Computed values

- Au$_{5}$Ag$_{4}$Al in #123, $\mathrm{Tl_{Al}}$ center, site fraction 1/4: DFT (r2SCAN) substitution energy 2.27 eV
- HfZn3AlGa2 in C2/m: r2SCAN+SOC density of states within about 0.4 eV of the Fermi level 0.273 states/eV per atom, energy of mixing from HfZn3Ga3 and HfZn3Al3 in the R-3m structure -4.605 meV/atom